Within LAK, Bi incorporated on the Mg sublattice (11-fold site) in beta′-Mg9Si5 (substitution level 1/18) (remark: doubtful: it includes the strain energy of another functional's geometry) is found to have a ΔE_sub of 1.99 eV.
cubic MnCo2Zn (space group No. 225) was studied in HSE03, where its electronic density of states near the Fermi level (within about 0.4 eV) equals 0.380 states/eV per atom, its DOS spin polarization near EF equals -28.56 % and its maximum spin magnetic moment on a single atom equals 3.530 μB.
tetragonal Y3Ag2In (space group No. 123) was studied in DFT (r2SCAN), where its formation energy per atom equals -0.44 eV per atom.
Within HISS, a (100)-oriented film of Hf2Te (ca. 8 Å thick, outermost hafnium exchanged for titanium) (remark: doubtful: this k-mesh is coarse for a metal) is found to have an E_vac − EF of 3.69 eV.